1. HfNb₅ [#12], using the TiNb₅ cell parameters: HLE17 mean density of states in a window of roughly ±0.2 eV centred on EF 1.501 states/eV per atom
2. ordered LiInSe₁.₅Te₀.₅ [#5], using the Li₂Ga₂Se₃Te cell parameters: r2SCAN meta-GGA lowest zone-center optical phonon frequency (negative if imaginary) 50.54 1/cm, ⟨ε∞⟩ 5.888, directionally averaged long-wavelength refractive index 2.427
3. B₂NP [#160], ε_biax = +0.75% in the (0001) plane: HISS atomic volume 9 Å^3/atom
4. AuIn₂SbTe₂ [#119]: rVV10 elastic stiffness constant C44 16.99 GPa, ν_VRH 0.360, longitudinal sound speed in the polycrystalline material 3.025 km s⁻¹, transverse acoustic velocity vT in polycrystalline form 1.414 km s⁻¹, Debye temperature from elastic constants 144.1 K
5. ordered Mg₀.₅Cd₀.₂₅Zn₀.₂₅Se [#115]: GGA-PBEsol lowest zone-center optical phonon frequency (negative if imaginary) 40.10 1/cm, ⟨ε∞⟩ 5.977, lattice thermal conductivity (κxx + κyy + κzz)/3 at 300 K 6.188 W/m-K, κ_lat ⊥ c at 300 K 7.052 W/m-K, lattice contribution to the c-axis thermal conductivity at 300 K 4.460 W/m-K, average lattice thermal conductivity of the isotopically pure crystal at 300 K 6.407 W/m-K
6. Nb₄Mo₃Ru [#47]: PBEsol+DMFT maximum long-time d-shell magnetic moment in the paramagnetic phase 0.112 μ_B, maximum instantaneous local moment of a d shell 1.742 μ_B, quasiparticle mass enhancement 1.105
7. InVSe₂ [#187]: GGA-PBEsol mean density of states in a window of roughly ±0.2 eV centred on EF 0.509 states/eV per atom, mean Fermi velocity ⟨vF⟩ 3.582 10⁵ m/s, Hill shear modulus 26.81 GPa, Young's modulus (Voigt–Reuss–Hill average) 69.52 GPa, elastic stiffness constant C11 125.4 GPa, elastic stiffness constant C12 41.04 GPa
8. Zn2HgSnS4 [Pmm2]: HSE12 computed Eg 0.0 eV
9. MgSiN₂ (magnesium silicon nitride) [#8]: optB88-vdW (remark: doubtful: it includes the strain energy of another functional's geometry) enthalpy of formation -1.2 eV per atom
10. ordered Mg₀.₂Zn₀.₈Se [#119], ε_biax = -4.5% in the (001) plane: r2SCAN meta-GGA atomic volume 22 Å^3/atom
11. TaRh [P21/m]: GGA-PBEsol atomic volume 16 Å^3/atom
12. ordered Ba₀.₅Sr₀.₅Si₂ [#216]: MACE-MPA-0 (machine-learned potential) atomic volume 23 Å^3/atom